At the vdW-DF2 level, a neutral Au-on-Sb antisite (site 3 of 3) in La₂Rh₃AuSb₄ (P4̄m2) (30-atom cell) shows a density of states within about 0.4 eV of the Fermi level of 0.548 states/eV per atom. According to PBEsol, a neutral Li interstitial in EuTa2O6 (P4/mmm) (36-atom cell) has a density of states within about 0.4 eV of the Fermi level of 0.918 states/eV per atom, a spin polarisation near the Fermi level of 84.51 %, a net spin moment of the cell of 27.44 μB and a largest spin moment on one atom of 6.687 μB. At the HSE12s level, a neutral Au-on-La antisite in La₂Pd₃AuSb₄ (P4̄m2) (30-atom cell) shows a density of states within about 0.4 eV of the Fermi level of 0.298 states/eV per atom. According to HISS, FeCoSi (Pnma) has a density of states within about 0.4 eV of the Fermi level of 0.225 states/eV per atom, a spin polarisation near the Fermi level of -9.39 % and a largest spin moment on one atom of 3.010 μB. At the r2SCAN+rVV10 level, a substitutional Ga impurity at the As site in Zr₆FeAs₂ (P31m) (1 in 6) shows a density of states within about 0.4 eV of the Fermi level of 0.918 states/eV per atom. At the LDA level, Pd₅Se₄ (P2₁/c) shows a density of states within about 0.4 eV of the Fermi level of 0.430 states/eV per atom. According to r²SCAN, a substitutional vanadium impurity at the Mn site in B2 MnPd (1 in 16) (remark: not the ground state; doubtful: the run may have ended in a false, metastable or unconverged electronic or spin state) has a density of states within about 0.4 eV of the Fermi level of 0.489 states/eV per atom, a spin polarisation near the Fermi level of -16.29 % and a net spin moment of the cell of 72.18 μB. According to r²SCAN, a substitutional Au impurity at the Si site in L12 Ni₃Si (1 in 8) has a density of states within about 0.4 eV of the Fermi level of 0.825 states/eV per atom. According to r2SCAN+D3(BJ), a neutral Mo vacancy (next to 4 S and 2 Te) in Mo3ReS7Te (Pm) (24-atom cell) has a density of states within about 0.4 eV of the Fermi level of 0.498 states/eV per atom, a spin polarisation near the Fermi level of 4.55 %, a net spin moment of the cell of 0.738 μB and a largest spin moment on one atom of 0.380 μB. According to HSE06, Ta2Ni2GeSi (Pmc21) has a density of states within about 0.4 eV of the Fermi level of 0.383 states/eV per atom. According to r2SCAN+SOC, the neutral Hf vacancy (17-fold site) in Hf₃Cu₆Ga₅ (C2/m) (28-atom cell) has a density of states within about 0.4 eV of the Fermi level of 0.420 states/eV per atom. At the PBEsol level, Mo substituting for Os in GdOs2Si2 (I4/mmm) (1 in 10) shows a density of states within about 0.4 eV of the Fermi level of 0.634 states/eV per atom, a spin polarisation near the Fermi level of -7.19 %, a net spin moment of the cell of 35.25 μB and a largest spin moment on one atom of 6.999 μB. According to r²SCAN, Sr₂CaPd₃Sb₄ (P4̄m2) has a density of states within about 0.4 eV of the Fermi level of 0.409 states/eV per atom. According to SOGGA, VRu₅ (P1) has a density of states within about 0.4 eV of the Fermi level of 0.897 states/eV per atom. According to r2SCAN+SOC, TiTaCr₄ (F4̄3m) has a density of states within about 0.4 eV of the Fermi level of 0.682 states/eV per atom. At the LDA level, Au₅Sn (R32) shows a density of states within about 0.4 eV of the Fermi level of 0.281 states/eV per atom. According to HSE06, VHf₂NbC₄ (P1̄) has a density of states within about 0.4 eV of the Fermi level of 0.308 states/eV per atom. At the HSE06 level, Zr3MoRh2 (P4/mmm) shows a density of states within about 0.4 eV of the Fermi level of 0.501 states/eV per atom. At the vdW-DF2 level, a substitutional Sb impurity at the Si site (4-fold site) in ScPt₂Si₂ (P4/nmm) (1 in 16) shows a density of states within about 0.4 eV of the Fermi level of 0.451 states/eV per atom. According to LAK, the neutral Mo vacancy in NbMoN (P4/nmm) (24-atom cell) has a density of states within about 0.4 eV of the Fermi level of 0.393 states/eV per atom. At the r²SCAN level, CaLa₂CBi (P4/mmm) shows a density of states within about 0.4 eV of the Fermi level of 0.489 states/eV per atom. At the r²SCAN level, Sr8ZnAg (Cmmm) shows a density of states within about 0.4 eV of the Fermi level of 1.049 states/eV per atom, a shear modulus (Hill average) of 9.63 GPa, a Young's modulus (Hill average) of 24.08 GPa, an energy of mixing from Sr4Zn and Sr4Ag in the I4/mmm structure of 5.349 meV/atom, a Poisson's ratio (Hill average) of 0.250 and a longitudinal speed of sound in a polycrystal of 2.985 km/s. At the WC level, V₂CGe (R3m) shows a density of states within about 0.4 eV of the Fermi level of 0.680 states/eV per atom. At the BEEF-vdW level, a substitutional Se impurity at the O site in tetragonal spinel CuRh₂O₄ (1 in 16) shows a density of states within about 0.4 eV of the Fermi level of 0.847 states/eV per atom, a spin polarisation near the Fermi level of -16.36 %, a net spin moment of the cell of 2.709 μB and a largest spin moment on one atom of 0.258 μB. At the r²SCAN level, the neutral Pt vacancy (site 4 of 5) in TiPt₁₂Sn₃ (P4/mmm) (32-atom cell) shows a density of states within about 0.4 eV of the Fermi level of 0.325 states/eV per atom. According to r²SCAN, MgScPtCu (F-43m) has a density of states within about 0.4 eV of the Fermi level of 0.534 states/eV per atom. At the HSE06 level, the neutral Si vacancy in Ti₂PdSi₂ (P4/mbm) (30-atom cell) shows a density of states within about 0.4 eV of the Fermi level of 0.431 states/eV per atom. According to r²SCAN, a substitutional Cl impurity at the P site (8-fold site) in alpha-WP₂ (4.17% Cl) has a density of states within about 0.4 eV of the Fermi level of 0.297 states/eV per atom. According to r2SCAN+rVV10, a neutral Pt-on-Pd antisite in MnPt₄PdAs (P4/mmm) (28-atom cell) has a density of states within about 0.4 eV of the Fermi level of 0.383 states/eV per atom, a spin polarisation near the Fermi level of 22.98 %, a net spin moment of the cell of 18.61 μB and a largest spin moment on one atom of 4.255 μB. At the PBEsol level, Pd15AgSn4 (P4/mmm) shows a density of states within about 0.4 eV of the Fermi level of 0.647 states/eV per atom. According to rVV10, the neutral Pt vacancy (site 1 of 2) in Ta₂TiPt₂Se₁₀ (P1) (30-atom cell) has a density of states within about 0.4 eV of the Fermi level of 0.389 states/eV per atom. According to PBEsol, a substitutional Ca impurity at the Cu site (site 1 of 2) in famatinite-type Cu₃AsSe₄ (1 in 12) has a density of states within about 0.4 eV of the Fermi level of 0.390 states/eV per atom.